DFT results

With r²SCAN with the coupling to phonons, we obtain for L12 titanium trialuminide (Pm-3m) (spin-orbit: if heavy) a γ (r2SCAN, with SOC correction if any) of 6.54 mJ/(mol K²). With r2SCAN meta-GGA, we obtain for Hf2TaCo20B6 (Fm-3m) a modulus of elasticity in shear of 112 GPa and a Young modulus of 287 GPa. Calculations on full-Heusler Fe2TiGe (Fm-3m) with r2SCAN meta-GGA yield a ΔE_f of -0.3 eV per atom. Calculations on Sc6O5N (P-3m1) with anisotropic Eliashberg theory in r²SCAN yield a Tc within anisotropic Migdal-Eliashberg theory at the r2SCAN level of 14.7 K. With r2SCAN meta-GGA, we obtain for the Cs2RbAg(100) surface (P2_1/m) a surface energy of 0.1 J m-2. With r2SCAN meta-GGA, we obtain for TiP-type HfP (P63/mmc) a volume per atom of 18 A^3/atom. With r²SCAN+rVV10, we obtain for PtGeTe (Pca2_1) a ΔE_f of -0.5 eV per atom. With r²SCAN+D4, we obtain for V2O5 (Cc) a total magnetic moment per atom of 0.0 μB per atom. Calculations on Ge5S18 (P2) with optB86b-vdW yield a total magnetic moment per atom of 0.0 μB per atom. With r2SCAN meta-GGA, we obtain for Ti2NbRe (F-43m) a total magnetic moment per atom of 0.6 μB per atom. With r2SCAN meta-GGA, we obtain for Be12AlB6 (C2/m) a lowest principal plasma energy of 5.73 eV, a ratio of the two largest principal plasma energies (smaller/larger) of 1, an α_sol (flat surface) of 30 %, a visible light transmittance of a film 10 nm thick of 81 %, a quasi-static Q_LSPR (−ε_1/ε_2) at 633 nm of 3.60 and a R at 633 nm of 85 %. With HSE06 hybrid DFT, we obtain for ZnP8Te (P2_1/m) a theoretical lowest direct bandgap of 0.27 eV. With r2SCAN meta-GGA, we obtain for Zr7TaN8 (P6_3/mmc) a modulus of elasticity in shear of 170 GPa and a Young modulus of 422 GPa. With HSE06 hybrid DFT, we obtain for Y2Si7O2 (R-3m) a theoretical band-gap energy of 1.0 eV. With HSE06, on the structure from r²SCAN, of the electrons alone, at long wavelengths, we obtain for GdAu3O6 (I4_1/a) a HSE06 birefringence of 0.289 and a HSE06 refractive index of 2.396. Calculations on Pb12Bi2Se15 (R-3m) with HSE06 hybrid DFT yield a theoretical lowest direct bandgap of 0.65 eV. Calculations on cesium hexabromotantalate(V) (R-3) with r²SCAN+rVV10 yield a ΔE_f of -1.4 eV per atom. With r²SCAN+rVV10, we obtain for Cs14Rb4O7 (P-3) a ΔE_f of -1.0 eV per atom. Calculations on Li5MgPd3GeSb2 (Imm2) with r²SCAN+rVV10 yield a mass per unit volume of 6.23 g/cm^3, a ΔE vs. competing phases of 50 meV per atom, an atomisation energy per atom of 3.37 eV per atom and a D(E_F) of 0.31 per eV per atom. Calculations on Sb2Se2S (R-3m) with r²SCAN+rVV10 yield a K_0 of 36 GPa. Calculations on NbGeAs3 (R3m) with HSE06 hybrid DFT yield a total magnetic moment per atom of 0.0 μB per atom. Calculations on lutetium tantalate (I4_1/a) with HSE06 hybrid DFT yield a theoretical lowest direct bandgap of 6.14 eV and a theoretical fundamental gap including spin–orbit effects of 6.02 eV. Calculations on Cu(CO)(BF4) (R3m) with r2SCAN meta-GGA yield a volume per atom of 17 A^3/atom. Calculations on wurtzite beryllium telluride (temperature: 300) with r2SCAN meta-GGA yield a r2SCAN BTE lattice thermal conductivity along c at 300 K of 58.06 W/(m K). With optB86b-vdW, we obtain for Ba17O16 (I4/m) a ΔE_f of -2.7 eV per atom. With r²SCAN+rVV10, we obtain for Cs2In2O3 (P2_13) a theoretical band-gap energy of 3.0 eV. With r2SCAN meta-GGA, we obtain for cubic perovskite SrNbO3 (Pm-3m) a lowest principal plasma energy of 4.81 eV, a ratio of the two largest principal plasma energies (smaller/larger) of 1, an α_sol (flat surface) of 34 %, a visible light transmittance of a film 10 nm thick of 97 %, a quasi-static Q_LSPR (−ε_1/ε_2) at 633 nm of 5.26 and a R at 633 nm of 83 %. Calculations on Os5Al3 (P4/mmm) with r2SCAN meta-GGA yield a volume per atom of 14 A^3/atom. Calculations on MgBeTe2 (I-42d) (temperature: 300) with Boltzmann equation in r²SCAN+rVV10 yield an average κ_L at 300 K (BTE, r2SCAN) of 15.39 W/(m K), a lattice thermal conductivity along the least conductive direction at 300 K (dispersion-corrected r2SCAN) of 14.2 W/(m K), a κ_ph anisotropy ratio (max/min, 300 K, r2SCAN-BTE) of 1.13, a r2SCAN BTE mode-averaged phonon linewidth normalized by frequency at 300 K of 0.49 % and a relative coherence contribution to the lattice thermal conductivity at 300 K (BTE, r2SCAN) of 0.74 %. With r2SCAN meta-GGA, we obtain for MoAl3 (Immm) a theoretical band-gap energy of 0.0 eV. When MoAl3 (phase not stated) is measured, the band gap is 0 eV (metallic, no gap). Calculations on Ba2ZnSbO6 (Fm-3m) with r²SCAN+rVV10 yield a plasma frequency ω_p along a of 2.01 eV, an ω_p,b of 2.01 eV, an unscreened plasma frequency along c of 2.01 eV and a highest Drude plasma frequency along any direction of 2.01 eV. With r2SCAN meta-GGA, we obtain for Li2Th2Si3 (Cmcm) a modulus of elasticity in shear of 51 GPa and a Young modulus of 128 GPa.